First-principles data

When Al2LaInSi (I4mm) is calculated with DFT-PBEsol, the elastic constant C33 is 101.3 GPa, the elastic constant C44 is 18.90 GPa, the Drude plasma energy (mean over directions) is 4.596 eV, the Drude plasma energy (in the basal plane) is 4.312 eV, the Drude plasma energy (along c) is 5.116 eV and the resistivity times mean free path, ρλ (mean over directions) is 15.71 10⁻¹⁶ Ω m². When Ba3CuN2O (P4/mmm) is calculated with DFT (LDA), the elastic constant C33 is 176.0 GPa, the elastic constant C44 is 22.00 GPa, the Poisson's ratio (Hill average) is 0.321, the longitudinal speed of sound in a polycrystal is 4.505 km/s, the transverse speed of sound in a polycrystal is 2.313 km/s and the elastic Debye temperature is 283.7 K. We ran DFT-PBEsol on chalcopyrite BeSiAs2 (I-42d) and found that its elastic constant C33 is 140.8 GPa, its elastic constant C44 is 71.43 GPa, its Poisson's ratio (Hill average) is 0.213, its longitudinal speed of sound in a polycrystal is 6.226 km/s, its transverse speed of sound in a polycrystal is 3.760 km/s and its elastic Debye temperature is 465.2 K. We ran DFT-PBEsol on CaAl2TiO6 (R-3) and found that its elastic constant C33 is 185.5 GPa, its elastic constant C44 is 37.06 GPa, its Poisson's ratio (Hill average) is 0.267, its longitudinal speed of sound in a polycrystal is 8.112 km/s, its transverse speed of sound in a polycrystal is 4.574 km/s and its elastic Debye temperature is 667.6 K. When MgSb2 (I4122) is calculated with DFT-PBEsol, the elastic constant C33 is 60.79 GPa, the elastic constant C44 is 17.03 GPa, the highest zone-centre vibration of the computed cell is 256.2 cm⁻¹ and the Poisson's ratio (Hill average) is 0.335. When MgSn4Se5 (R-3m) is calculated with DFT-PBEsol, the elastic constant C33 is 82.55 GPa, the elastic constant C44 is 43.94 GPa, the Poisson's ratio (Hill average) is 0.282, the longitudinal speed of sound in a polycrystal is 4.041 km/s, the transverse speed of sound in a polycrystal is 2.226 km/s and the elastic Debye temperature is 251.5 K. When HfTiGaC (P-3m1) is calculated with DFT-PBEsol, the elastic constant C33 is 266.9 GPa, the elastic constant C44 is 104.7 GPa, the Poisson's ratio (Hill average) is 0.200, the longitudinal speed of sound in a polycrystal is 5.822 km/s, the transverse speed of sound in a polycrystal is 3.567 km/s and the elastic Debye temperature is 478.7 K. We ran DFT-PBEsol on Sc2PAs (R-3m) and found that its elastic constant C33 is 157.2 GPa, its elastic constant C44 is 78.69 GPa, its Poisson's ratio (Hill average) is 0.245, its longitudinal speed of sound in a polycrystal is 6.463 km/s, its transverse speed of sound in a polycrystal is 3.758 km/s and its elastic Debye temperature is 465.4 K. When Cd2HgZn2Te5 (R3m) is calculated with DFT-PBEsol, the elastic constant C33 is 81.67 GPa, the elastic constant C44 is 14.32 GPa, the Poisson's ratio (Hill average) is 0.331, the longitudinal speed of sound in a polycrystal is 3.252 km/s, the transverse speed of sound in a polycrystal is 1.636 km/s and the elastic Debye temperature is 172.7 K. We ran DFT-PBEsol on LaCu2BiO2Se2 (P4mm) and found that its elastic constant C33 is 100.5 GPa, its elastic constant C44 is 25.56 GPa, its Poisson's ratio (Hill average) is 0.328, its longitudinal speed of sound in a polycrystal is 4.016 km/s, its transverse speed of sound in a polycrystal is 2.032 km/s and its elastic Debye temperature is 263.1 K. We ran DFT-HSE06 on PdAgC2 (P63/mmc) and found that its elastic constant C33 is 430.2 GPa, its elastic constant C44 is 28.02 GPa, its Poisson's ratio (Hill average) is 0.386, its longitudinal speed of sound in a polycrystal is 5.209 km/s, its transverse speed of sound in a polycrystal is 2.248 km/s and its elastic Debye temperature is 325.9 K. We ran DFT-PBEsol on Sc3RuAg2 (P4/mmm) and found that its elastic constant C33 is 135.7 GPa, its elastic constant C44 is 49.31 GPa, its Drude plasma energy (mean over directions) is 4.762 eV, its Drude plasma energy (in the basal plane) is 4.552 eV, its Drude plasma energy (along c) is 5.156 eV and its resistivity times mean free path, ρλ (mean over directions) is 11.18 10⁻¹⁶ Ω m². When PbSi3Ge4 (P3m1) is calculated with DFT-PBEsol, the elastic constant C33 is 129.7 GPa, the elastic constant C44 is 30.46 GPa, the Poisson's ratio (Hill average) is 0.283, the longitudinal speed of sound in a polycrystal is 4.625 km/s, the transverse speed of sound in a polycrystal is 2.544 km/s and the elastic Debye temperature is 294.9 K. When TiNiSi (P-62m) is calculated with DFT-PBEsol, the elastic constant C33 is 298.6 GPa, the elastic constant C44 is 138.2 GPa, the Poisson's ratio (Hill average) is 0.263, the longitudinal speed of sound in a polycrystal is 7.513 km/s, the transverse speed of sound in a polycrystal is 4.261 km/s and the elastic Debye temperature is 603.2 K. We ran DFT-PBEsol on NaAgGa2S4 (I-42m) and found that its elastic constant C33 is 96.55 GPa, its elastic constant C44 is 15.92 GPa and its Poisson's ratio (Hill average) is 0.363. We ran DFT-PBEsol on Y6Pd2LiZn3 (I4mm) and found that its elastic constant C33 is 98.61 GPa, its elastic constant C44 is 37.90 GPa, its Poisson's ratio (Hill average) is 0.282, its longitudinal speed of sound in a polycrystal is 4.359 km/s, its transverse speed of sound in a polycrystal is 2.404 km/s and its elastic Debye temperature is 285.9 K. We ran DFT-PBEsol on KNaOsO4 (I-4) and found that its elastic constant C33 is 25.91 GPa, its elastic constant C44 is 4.71 GPa, its Poisson's ratio (Hill average) is 0.336, its longitudinal speed of sound in a polycrystal is 2.614 km/s, its transverse speed of sound in a polycrystal is 1.300 km/s and its elastic Debye temperature is 161.6 K. When PdNi2InSb (P3m1) is calculated with DFT-PBEsol, the elastic constant C33 is 237.1 GPa, the elastic constant C44 is 51.55 GPa, the Poisson's ratio (Hill average) is 0.339, the longitudinal speed of sound in a polycrystal is 4.685 km/s, the transverse speed of sound in a polycrystal is 2.312 km/s and the elastic Debye temperature is 306.0 K. When Zr6N (P-31m) is calculated with DFT-PBEsol, the elastic constant C33 is 192.6 GPa, the elastic constant C44 is 43.85 GPa, the Poisson's ratio (Hill average) is 0.309, the longitudinal speed of sound in a polycrystal is 5.223 km/s, the transverse speed of sound in a polycrystal is 2.747 km/s and the elastic Debye temperature is 337.4 K. When Pb4Si3C (P3m1) is calculated with DFT (LDA), the elastic constant C33 is 137.1 GPa, the elastic constant C44 is 28.33 GPa, the Poisson's ratio (Hill average) is 0.268, the longitudinal speed of sound in a polycrystal is 3.725 km/s, the transverse speed of sound in a polycrystal is 2.098 km/s and the elastic Debye temperature is 237.8 K. We ran DFT-PBEsol on BaNi2Si2N (I4/mmm) and found that its elastic constant C33 is 252.6 GPa, its elastic constant C44 is 60.64 GPa, its Poisson's ratio (Hill average) is 0.313, its longitudinal speed of sound in a polycrystal is 5.855 km/s, its transverse speed of sound in a polycrystal is 3.056 km/s and its elastic Debye temperature is 411.0 K. We ran DFT-PBEsol on Ba2Al3Si (P-6m2) and found that its elastic constant C33 is 67.43 GPa, its elastic constant C44 is 31.31 GPa, its Drude plasma energy (mean over directions) is 3.049 eV, its Drude plasma energy (in the basal plane) is 3.633 eV, its Drude plasma energy (along c) is 1.227 eV and its resistivity times mean free path, ρλ (mean over directions) is 22.68 10⁻¹⁶ Ω m². We ran DFT-PBEsol on ZrPd2P2 (P-3m1) and found that its elastic constant C33 is 221.2 GPa, its elastic constant C44 is 75.52 GPa, its Drude plasma energy (mean over directions) is 5.712 eV, its Drude plasma energy (in the basal plane) is 5.463 eV, its Drude plasma energy (along c) is 6.180 eV and its resistivity times mean free path, ρλ (mean over directions) is 8.976 10⁻¹⁶ Ω m². When La3InO (P4/mmm) is calculated with DFT-PBEsol, the elastic constant C33 is 97.25 GPa, the elastic constant C44 is 40.30 GPa, the Drude plasma energy (mean over directions) is 4.444 eV, the Drude plasma energy (in the basal plane) is 4.855 eV, the Drude plasma energy (along c) is 3.480 eV and the resistivity times mean free path, ρλ (mean over directions) is 12.82 10⁻¹⁶ Ω m². When Ru3HgSiGe (I4/mmm) is calculated with DFT-PBEsol, the elastic constant C33 is 297.0 GPa, the elastic constant C44 is 67.89 GPa, the Poisson's ratio (Hill average) is 0.335, the longitudinal speed of sound in a polycrystal is 5.193 km/s, the transverse speed of sound in a polycrystal is 2.590 km/s and the elastic Debye temperature is 358.1 K. We ran DFT-PBEsol on Cd2SnSiAs4 (I-42m) and found that its elastic constant C33 is 88.77 GPa, its elastic constant C44 is 33.61 GPa, its Poisson's ratio (Hill average) is 0.319, its longitudinal speed of sound in a polycrystal is 4.138 km/s, its transverse speed of sound in a polycrystal is 2.135 km/s and its elastic Debye temperature is 241.0 K. We ran DFT-PBEsol on YNiSi (P63/mmc) and found that its elastic constant C33 is 106.8 GPa, its elastic constant C44 is 56.08 GPa, its Poisson's ratio (Hill average) is 0.335, its longitudinal speed of sound in a polycrystal is 5.505 km/s, its transverse speed of sound in a polycrystal is 2.743 km/s and its elastic Debye temperature is 352.0 K. We ran DFT-PBEsol on HfRu2Si2 (I4/mmm) and found that its elastic constant C33 is 337.4 GPa, its elastic constant C44 is 69.16 GPa, its Poisson's ratio (Hill average) is 0.325, its longitudinal speed of sound in a polycrystal is 5.797 km/s, its transverse speed of sound in a polycrystal is 2.954 km/s and its elastic Debye temperature is 398.1 K. We ran DFT-PBEsol on YAg3P (P4mm) and found that its elastic constant C33 is 127.7 GPa, its elastic constant C44 is 30.79 GPa, its Drude plasma energy (mean over directions) is 4.573 eV, its Drude plasma energy (in the basal plane) is 4.439 eV, its Drude plasma energy (along c) is 4.832 eV and its resistivity times mean free path, ρλ (mean over directions) is 16.09 10⁻¹⁶ Ω m². When SrAuSi (P63/mmc) is calculated with DFT-PBEsol, the elastic constant C33 is 82.57 GPa, the elastic constant C44 is 30.19 GPa, the Drude plasma energy (mean over directions) is 4.887 eV, the Drude plasma energy (in the basal plane) is 5.869 eV, the Drude plasma energy (along c) is 1.666 eV and the resistivity times mean free path, ρλ (mean over directions) is 14.50 10⁻¹⁶ Ω m². When Ti2Ir2NiCuAl2 (P-4m2) is calculated with DFT-PBEsol, the elastic constant C33 is 228.2 GPa, the elastic constant C44 is 113.9 GPa, the Poisson's ratio (Hill average) is 0.369, the longitudinal speed of sound in a polycrystal is 5.288 km/s, the transverse speed of sound in a polycrystal is 2.408 km/s and the elastic Debye temperature is 338.9 K. When BaSr3Ga4Si4 (P-6m2) is calculated with DFT-PBEsol, the elastic constant C33 is 82.15 GPa, the elastic constant C44 is 41.00 GPa, the highest zone-centre vibration of the computed cell is 365.2 cm⁻¹, the energy of mixing from SrGaSi and BaGaSi in the P-6m2 structure is 5.236 meV/atom, the Poisson's ratio (Hill average) is 0.198 and the longitudinal speed of sound in a polycrystal is 5.000 km/s.